{"compound": "N-terminated ditantalum nitride (11−21) with a titanium nitride (001) overlayer", "method": "r²SCAN+rVV10", "work of separation [J/m²]": 1.80, "work of adhesion (at most twice the metal's surface energy) [J/m²]": 1.80, "contact angle [degrees]": 89.3, "spacing [Å]": 1.76}
{"compound": "P42/mnm TaO2(100) on P63/mmc Co(0001)", "method": "r²SCAN+rVV10", "work of separation [J/m²]": 1.95, "shortest distance across [Å]": 2.00, "contact potential [eV]": -0.483}